Q: What does PBE give for the (100) facet of TiSi2-type TiGe2 (3.8 Å thick film)?
A: The mean nearest-neighbor separation is 2.541 Å, the film thickness (nucleus to nucleus) is 2.444 Å and the smallest interatomic separation is 2.454 Å.

Task: estimate the PBEsol result for D022 NbAl3 (I4/mmm).
Answer: volume 16 A^3/atom

Task: estimate the r2SCAN result for a 2D sheet of Janus SnSSe (P3m1) (4-layer stack) (remark: doubtful).
Answer: ionization energy 6.6 eV

Q: What does PBE give for the (11-20) surface of ZrTiN2 (P-6m2) (4.6 Å film)?
A: The D(E) averaged from about 0.2 eV below to about 0.2 eV above E_F is 0.688 states/eV per atom.